Within PET-MAD-S 1.6 (machine-learned potential), Ti₂WMoAl₁₂ (I4/mmm, no. 139) is found to have a bulk modulus of 116 GPa.